DFT results

crystal, symmetry, system, functional, remark, result
P atom adsorbed on the Al-terminated RuAl(100) surface, -, -, rev-vdW-DF2, -, q_ads (Bader) -1.75 e; work function shift on adsorption at 1 adsorbate per 1.07 nm² 0.50 eV; wavenumber of the stiffest harmonic adsorbate mode 255 cm^-1
"In-Ga-Zn oxide (amorphous, 1:1:2 metal atomic ratio)", -, "O atom (bonded to 1 In, 1 Ga and 2 Zn at 1.91 to 2.25 Å), pristine, quenched model 1", r²SCAN, "such values missed their lab check; a learned potential made the glass; the sign means little, as η is near 1", oxygen-17 quadrupolar coupling C_Q 1.59 MHz; EFG asymmetry parameter η 0.93
P42/nmc HfO2 with 12.5 cation% Ce layered plane by plane into adjacent cation planes normal to the polar phase's b-axis, -, "Hf28Ce4O64 periodic cell, no epitaxial constraint, relaxed lattice", r2SCAN+rVV10, this method missed its lab check, E − E_Pca2_1 52.7 meV per formula unit
clean Mo(110), -, "reaction Mo(PhEt)2 → C16H19Mo* + H* (by C-H scission; Mo(PhEt)2 = bis(ethylbenzene)molybdenum) at a full inhibitor layer of butanal (bound by butanal → C4H7O* + ½ H2; 5.9 per nm²), 10 Pa gas pressure, 1.54 nm² cell", transition-state theory on r2SCAN+rVV10, not checked against measurements; an unconfirmed saddle; with estimated vibrations, Arrhenius E_a of the reaction from the adsorbed state at 250 °C 2.66 eV; log10 of the prefactor of the reaction from the adsorbed state in s⁻¹ at 250 °C 12.5; log10 of the rate constant from the adsorbed state in s⁻¹ at 250 °C -13.2; log10 of the back-reaction rate constant in s⁻¹ at 250 °C 6.4; lg of the reactive collision probability at the surface at 250 °C -26.3
the second transition state in the aqueous cleavage of the B-N bond of B(OH)2-NHSiH3 (a cluster model of SiBN) by HF with H3O⁺, -, "3 further explicit waters, etchant at 1 mol/L, its parts already together, associative path; at this point: B-N breaks", B3LYP-D4/C-PCM, -, B–N distance to the leaving group 2.401 Å; magnitude of the imaginary frequency ν‡ 112 cm^-1
"aqueous conversion of [Mg(C4H4O6)(H2O)5] (octahedral, singlet, ligand bound by 1 carboxyl O, protonated at alcohol O ×2) to [Mg(C4H4O6)(H2O)3] (octahedral, singlet, ligand bound by 1 alcohol OH and 2 carboxyl O, protonated at alcohol O and coordinated alcohol O)", -, "balanced by liquid water; ligand, in any protonation state: L-tartrate", PBE0-D3(BJ)/SMD//B3LYP-D4 with no outer waters, not checked against measurements, standard ΔG at 25 °C -6.4 kJ/mol
cubic diamond (carbon), -, "interstitial H, lowest formation energy configuration for each q", HSE, -, "lowest principal elastic dipole moment at charge 0 (positive sign: defect expands the lattice) 3.6 eV; second-largest principal component of the elastic dipole tensor for charge state 0 (positive if the defect expands the lattice) 3.6 eV; P_1 in the 0 charge state (elastic dipole principal values ordered P_1 ≥ P_2 ≥ P_3, positive for dilatation of the crystal) 35.7 eV"
InGaZnO4 in a low-density amorphous state at 5.24 g/cm³, -, "H atom (nearest O at 0.967 and 2.61 Å; its O has Zn at 1.95 Å (which has 3 O), Zn at 2.07 Å (4 O), In at 2.58 Å (5 O)) at an O vacancy holding two H (charge +1; as one H on metal and a hydroxyl; the missing O was bonded to 1 In, 1 Ga and 1 Zn; nearest metals Ga at 1.7 Å, Zn at 2.0 Å, Zn at 2.9 Å, In at 3.0 Å and In at 3.6 Å)", r²SCAN, not checked against measurements; a learned potential made the glass, ¹H isotropic hyperfine coupling constant 0.0 MHz; ¹H hyperfine interaction along the principal axis of weakest coupling 0.2 MHz; middle eigenvalue of the ¹H hyperfine matrix (ordered by magnitude) 0.7 MHz; largest-magnitude eigenvalue of the ¹H hyperfine matrix -0.9 MHz
Ru(0001)-(2×2) with 0.25 ML of O in hcp sites, -, "F atom (bonded to W; one of 4 alike) of intact adsorbed WF6, adsorption density 0.99 nm⁻²", RPBE ΔSCF on r2SCAN+rVV10 geometries, "not checked against measurements; partly dissociated, with a bond stretched by over 18%; a bond of the surface opens", ΔBE(F 1s) vs. F bonded to W in WF6(g) (adsorbate-free surface work function Φ added) -4.52 eV
amorphous InGaO_x (In/Ga = 1/5), -, "O atom (bonded to 3 Ga; 2.55 Å from the defect) at interstitial H (charge +1; as a hydroxyl; nearest metals Ga at 2.4 Å, Ga at 2.5 Å, In at 2.5 Å, Ga at 2.8 Å and Ga at 2.9 Å)", r²SCAN, "not checked against measurements; a learned potential made the glass; without the cell's charged background, about 0.2 eV higher per unit of positive charge; with the core hole its sign may differ", "initial-state ΔBE(O 1s) vs. the O mean in the defect-free film 0.58 eV; initial-state contribution to the O 1s binding energy shift, referenced to the same atom with no defect present 0.08 eV"
SrRu4Sb12, Im-3, geometry optimized at the r²SCAN level, HSE, -, v_F (Fermi-surface average) 3.55 ×10⁵ m/s
"a single Cu adatom at a B step (with a triangular microfacet), with In in every second site of its edge, of Cu(111)", -, -, r2SCAN+rVV10, "this method missed its lab check on metal adatoms; the adatom is metastable, as it's lower once it enters or rearranges the surface; the added element's arrangement is assumed", E_ads(step foot) relative to the gas-phase atom (negative = exothermic) -3.787 eV
amorphous HfO2 with 6.7 OH per nm², -, "SiH4 adsorbed, 1.19 nm² cell", transition-state theory on ωB97M-V//r2SCAN+rVV10, not checked against measurements; one patch of a glass that a learned potential made, "Arrhenius activation energy E_a,des for desorption of the intact molecule, T = 250 °C 0.34 eV; log10 of the first-order rate constant for molecular desorption in s⁻¹ at 150 °C 10.2; log10 of the first-order rate constant for molecular desorption in s⁻¹ at 250 °C 11.0; log10 of the first-order rate constant for molecular desorption in s⁻¹ at 350 °C 11.5; log10 of the first-order rate constant for molecular desorption in s⁻¹ at 450 °C 11.9"
"In-Ga-Zn oxide (amorphous, 1:2:1 metal atomic ratio)", -, "In atom (bonded to 5 O; 3.73 Å from the defect) at an O vacancy (charge 0; the missing O was bonded to 2 Ga and 1 Zn; nearest metals Ga at 1.5 Å, Ga at 1.6 Å, Zn at 2.1 Å, Zn at 3.4 Å and Ga at 3.5 Å)", r²SCAN, "such values missed their lab check, which had only other elements; a learned potential made the glass", indium-115 quadrupolar coupling C_Q 233 MHz; EFG asymmetry parameter η 0.41
gaseous BH3(OMe2), -, name: (dimethyl ether)trihydridoboron, ωB97X-D3(BJ), -, distance from central B to ligand H 1.211 Å; internuclear separation R(B–O) 1.652 Å; angle H-B-H 115 deg; θ_min(H–B–O) 103 deg; maximum bond angle θ(H-B-O) 104 deg
polar orthorhombic zirconia, -, "W atom occupying a Zr lattice site, each chemical potential set to the energy per atom of the pure element", HSE, a hybrid suits this metal reservoir poorly; not checked against measurements, formation energy for E_F in the middle of the band gap 5.07 eV; preferred defect charge q with the electron chemical potential at mid-gap 2 e; ΔE_f(q = +2) with the Fermi energy at the VBM -0.45 eV; ΔE_f(q = +1) with the Fermi energy at the VBM 2.67 eV; ΔE_f(q = 0) with the Fermi energy at the VBM 6.14 eV; ΔE_f(q = -1) with the Fermi energy at the VBM 10.81 eV
gaseous Zn(NMe2), -, name: (dimethylamido)zinc, ωB97M-V//ωB97X-D3(BJ), -, cation relaxation energy (E_relaxed − E_neutral geometry) -0.23 eV; E(anion//anion) − E(anion//neutral) -0.14 eV
the reaction MoO(H2O)(NH2)* → MoO(NH2)* + H2O* on Mo/N-terminated β-Mo2N(001), -, -, harmonic transition-state theory on rev-vdW-DF2, this method missed its lab check on barriers; the saddle is mainly another motion than the bond's breaking, decadic logarithm of the forward rate coefficient in s⁻¹ at 200 °C 9.8; decadic logarithm of the forward rate coefficient in s⁻¹ at 300 °C 10.4; decadic logarithm of the forward rate coefficient in s⁻¹ at 400 °C 10.8; base-10 logarithm of the per-site reverse rate constant in s⁻¹ at 300 °C and unit coverages 9.3
an isolated pair of neutral C and I atoms, -, "lowest electronic state found, relative to the separate atoms", scalar-relativistic MP2, not checked against measurements, two-body interaction energy at 1.1 Å separation 40.84 eV; two-body interaction energy at 1.2 Å separation 24.49 eV; two-body interaction energy at 1.3 Å separation 13.76 eV; two-body interaction energy at 1.4 Å separation 6.878 eV; two-body interaction energy at 1.5 Å separation 2.563 eV; two-body interaction energy at 1.6 Å separation -0.064 eV
free-standing 2H-MoSe2 monolayer with In at the Se site, -, -, rev-vdW-DF2, "a lower bound, as the guest's own compounds aren't counted; not checked against measurements", "Mo-rich formation energy for charge state q = 0, with indium supplied from solid In 1.79 eV; Se-rich formation energy for charge state q = 0, with indium supplied from solid In 2.72 eV"
"Sc-doped wurtzite GaN with Sc on 41.7% of cation sites, filling adjacent (0001) planes one after another", -, "stress-free Ga28Sc20N48 supercell, coherent polarization reversal via the layered hexagonal structure", LDA, the same calculation in r2SCAN+rVV10 missed its lab check; real films switch at far lower fields, "intrinsic coercive field from the maximum slope of the switching path, forward 19.7 MV/cm; intrinsic coercive field for backward switching, from the steepest slope of the energy path 15.7 MV/cm"
"H/MoSi2(112) (tetragonal, Si termination, Cl precoverage 3.2 nm⁻²)", -, supercell area of 1.24 nm², RPBE//rev-vdW-DF2, the same calculation in rev-vdW-DF2 missed its lab check on clean surfaces, "H2(g)-referenced formation energy -0.21 eV; E_ads − E_ads(clean surface), positive if weaker 0.26 eV"
cobalt disilicide (CoSi2), Fm-3m, "Mo diffusing by the vacancy mechanism, substituting for Co, as a complex with a vacant Co site", optB86b-vdW on r2SCAN geometries, the same calculation in r2SCAN missed its lab check; a structure wasn't relaxed in its final electronic state; an upper bound, diffusion activation energy at constant vacancy concentration 1.48 eV
single gas-phase pair of neutral Ag and Sn atoms, -, "lowest state found, classical two-body scattering using the repulsive portion of V(R), COM collision energy", scalar-relativistic MP2, not checked against measurements, diffusion cross-section Q⁽¹⁾ at E = 100 eV 5.36 Å²; diffusion cross-section Q⁽¹⁾ at E = 300 eV 3.53 Å²